DFT results

bond-breaking step CH3OH* → CH3* + OH* on Mo(110) with a pre-adsorbed (Cp) layer of 2.3 nm⁻², 1.75 nm² cell by RPBE//rev-vdW-DF2 (remark: the reactant is unbound in this method, so this means little) => activation energy (Ea) relative to the adsorbed reactant state 0.95 eV
the reaction Al(acac)(CH3)2* → Al(CH3)2* + acac* on Al/Ru-terminated RuAl(110), acac: acetylacetonate by r²SCAN+rVV10//rev-vdW-DF2 (remark: the same calculation in rev-vdW-DF2 missed its lab check; the slab's lower magnetic state isn't used) => activation energy (Ea) relative to the adsorbed reactant state 1.31 eV, TS energy vs. gas-phase reactant -1.37 eV